Computed values

Task: estimate the r²SCAN+rVV10 result for Cl substituting for Co at the coincidence interface of Si-terminated CoSi2(111) with two sheets of graphene (area per solute 1.10 nm², commensurate at 3:7 surface cells, twist angle of 10.9°, in-plane strains of 0.1% and 0.1% in the graphene) (remark: not checked against measurements; an idealized interface, with no sites tried inside the graphene).
Answer: free-surface segregation energy from a substitutional site in bulk CoSi2 (negative if bound) (solute on the graphene fracture surface) -1.22 eV

Task: estimate the DFT-r2SCAN result for Cu substituting for Si at the coincidence interface of Si-terminated CoSi2(111) with β-Si3N4(0001) (one solute atom per 0.49 nm², matched at 4:1 surface cells, rotated by 0°, Si3N4 strained by -1.2% and -1.2%) (remark: not checked against measurements; an idealized interface, with no sites tried inside the Si3N4; the fracture surfaces are metastable).
Answer: fracture-surface segregation energy of a substitutional solute relative to bulk CoSi2, solute on the CoSi2 side (negative if bound) -0.13 eV

Task: estimate the DFT-r2SCAN result for Cl incorporated on the Si sublattice where Si-terminated CoSi2(111) meets Ru(0001) in a coincidence lattice (one solute per 0.86 nm² of interface, lattice-matched at 7:13 surface cells with a 5.2° twist, mismatch strain of 2% and 2% taken up by Ru) (remark: not checked against measurements; an idealized interface, with no sites tried inside the Ru; the conductor would break within itself first).
Answer: free-surface segregation energy from a substitutional site in bulk CoSi2 (negative if bound) (solute on the Ru fracture surface) -3.96 eV

Task: estimate the DFT-r2SCAN result for P substituting for Co at the coincidence interface of Si-terminated CoSi2(111) with Si-terminated 3C-SiC(111) (one solute atom per 1.10 nm², matched at 9:13 surface cells, rotated by 13.9°, SiC strained by 1.5% and 1.5%) (remark: not checked against measurements; an idealized interface, with no sites tried inside the SiC).
Answer: fracture-surface segregation energy of a substitutional solute relative to bulk CoSi2, solute on the CoSi2 side (negative if bound) -1.73 eV

Task: estimate the DFT-r2SCAN result for Cl substituting for Co at the coincidence interface of Si-terminated CoSi2(111) with Ta-terminated WC-type TaN(0001) (one solute atom per 0.86 nm², with TaN strained -2.2% and -2.2% to fit a 7:12 surface-cell match at 10.9° rotation) (remark: not checked against measurements; an idealized interface, with no sites tried inside the TaN; the conductor would break within itself first).
Answer: E_seg at the TaN fracture surface vs. a bulk CoSi2 substitutional site (negative = bound) -5.21 eV

Task: estimate the DFT-r2SCAN result for Al substituting for Co at the coincidence interface of Si-terminated CoSi2(111) with Ti(0001) (one solute per 0.86 nm² of interface, lattice-matched at 7:12 surface cells with a 10.9° twist, mismatch strain of -2.2% and -2.2% taken up by Ti) (remark: not checked against measurements; an idealized interface, with no sites tried inside the Ti; the partner has distorted; the fracture surfaces are metastable; the host has moments that may be an artifact; the interface was relaxed in a higher electronic state; the conductor would break within itself first).
Answer: free-surface segregation energy from a substitutional site in bulk CoSi2 (negative if bound) (solute on the Ti fracture surface) -2.08 eV